α-quartz SiO2(0001) with 9.7 geminal silanols per nm², etch step (*O)2SiF2 + HCl(g) + NH3(g) → (*O)SiClF2 + *OH + NH3(g) (HCl breaking the Si-O back bond, with NH3 as the proton's relay), 1.44 nm² cell / r2SCAN+rVV10 (remark: the saddle covers only a later part of the step) / Si-Cl distance at the transition state (a bond that the reaction forms) 2.10 Å / N-H distance at the transition state (a bond that the reaction forms) 1.02 Å / O-H distance at the transition state (a bond that the reaction forms) 1.05 Å / Cl-H distance at the transition state (a bond that the reaction breaks) 3.75 Å / N-H distance at the transition state (a bond that the reaction breaks) 1.63 Å / Si-O distance at the transition state (a bond that the reaction breaks) 2.09 Å
low-density a-InGaZnO4 (ρ = 5.24 g/cm³), O atom (bonded to 2 Ga and 1 Zn at 1.85 to 1.99 Å), sample 8, generated by quenching, no defect introduced / r2SCAN (remark: such values missed their lab check; a learned potential made the glass) / quadrupole coupling C_Q of ¹⁷O 3.97 MHz / field-gradient asymmetry η 0.87
Br-adsorbed Si(100) (θ = 8.5 Br/nm², clean starting surface: p(2×2), buckled dimers), in-plane supercell area: 1.18 nm2 / rev-vdW-DF2//r2SCAN+rVV10 (remark: a rebuilt layer, which a real surface needn't reach; r2SCAN+rVV10 missed its lab check on level shifts) / shift of the vacuum level from the unmodified surface (against the potential deep in the slab) 0.46 eV
elementary step MoOI2* → MoOI* + I* on O-covered Mo(110) with 10.7 preadsorbed O atoms per nm², periodic surface cell of 1.12 square nanometres / harmonic transition-state theory on RPBE//rev-vdW-DF2 (remark: the layer rearranges into a higher form than its reference, and a lower one may exist; the layer has a lower arrangement that the search missed; the barrier may be too high, as the path starts above the reactants' lowest state; no saddle, and the path may rise further) / log10 of the backward rate constant in s⁻¹ (300 °C, per site at unit coverages) -9.6
amorphous HfO2 surface bearing 6.7 OH groups per nm², reaction [C4H9O3P]H* + MoO2Cl2 → [C4H9O3P]MoOCl2(OH)* at a full inhibitor layer of butylphosphonic acid (bound by BuPO3H2 + OH* → PC4H10O3* + H2O; 3.3 per nm²), less one molecule per cell,, lateral cell area 1.19 nm², under 10 Pa of gas / transition-state theory on HSE06-D3(BJ)//r2SCAN+rVV10 (remark: not checked against measurements; one patch of a glass that a learned potential made; the product can fall back, so it assumes a further step that takes 1 s; with estimated vibrations) / log10 of the net rate per site in s⁻¹, ignoring competing reactions (250 °C) -5.1 / log10 of the net rate per site in s⁻¹, ignoring competing reactions (400 °C) -7.0 / log10 of the net rate per site in s⁻¹, ignoring competing reactions (550 °C) -8.2
the reaction RuO2* → RuO* + O* on Ru(0001) precovered with 3.9 CO per nm², 1.02 nm² cell / harmonic transition-state theory on optB88-vdW//rev-vdW-DF2 (remark: the same calculation in rev-vdW-DF2 missed its lab check on clean surfaces' barriers) / log10 of the forward rate constant in s⁻¹ (200 °C) 7.3 / log10 of the forward rate constant in s⁻¹ (300 °C) 8.3 / log10 of the forward rate constant in s⁻¹ (400 °C) 8.9 / log10 of the backward rate constant in s⁻¹ (300 °C, per site at unit coverages) 4.9
β-silicon nitride in P6_3/m, hexagonal, nitrogen-on-silicon antisite defect (N_Si), M_tot = 0 μ_B at q = -3, M_tot = 1 μ_B at q = -4, metastable state at q = -3 / r2SCAN (remark: a lower electronic state was found; one charge is never the lowest (negative U); the same atoms are lower as another defect; an unsure charge correction; such energies were too low in their lab check) / vertical photoionization energy (electron release from charge -4) 2.48 eV / vertical emission energy if radiative (hole capture at charge -4) 2.51 eV
N_O in a-In2O3, 4-fold O site, pre-defect In–O distances 2.06/2.13/2.21/2.44 Å / HSE06 (remark: a learned potential made the glass; not checked against measurements, and a related check on crystals missed; one site in one model) / transition level above valence band (+1/-1) 1.54 eV
dissociation of adsorbed CCHCHCHO into adsorbed CCHCHCO and H on W(110) / harmonic transition-state theory on rev-vdW-DF2 (remark: this method missed its lab check on barriers) / log10 of the forward rate constant in s⁻¹ (200 °C) 10.5 / log10 of the forward rate constant in s⁻¹ (300 °C) 11.0 / log10 of the forward rate constant in s⁻¹ (400 °C) 11.3 / log10 of the backward rate constant in s⁻¹ (300 °C, per site at unit coverages) 4.3
clean Cu(111), reaction Hf(NEtMe)4 → C12H31HfN4* + H* (by C-H scission; Hf(NEtMe)4 = tetrakis(ethylmethylamido)hafnium) at a full inhibitor layer of butylphosphonic acid (bound by BuPO3H2 → PC4H10O3* + ½ H2; 5.4 per nm²), lateral cell area 1.48 nm², under 10 Pa of gas / transition-state theory on optB88-vdW//r2SCAN+rVV10 (remark: not checked against measurements; a surface atom is drawn up, over an unknown barrier; from a constrained structure, not a true saddle; the final products' energy is unknown; with estimated vibrations) / log10 of the net rate per site in s⁻¹, ignoring competing reactions (150 °C) -36.7 / log10 of the net rate per site in s⁻¹, ignoring competing reactions (250 °C) -30.5 / log10 of the net rate per site in s⁻¹, ignoring competing reactions (350 °C) -26.3
gaseous SOI2, name: diiodooxosulfur / ωB97M-V//ωB97X-D3(BJ) / change in the cation's energy on relaxing from the neutral's geometry (the cation is rearranged) -0.42 eV / change in the anion's energy on relaxing from the neutral's geometry -1.12 eV